Computed values

- CaYCuCl6 [P312], (2-1-12) face: r2SCAN+rVV10 (remark: perhaps lowered by a distortion) surface energy γ 0.24 J/m²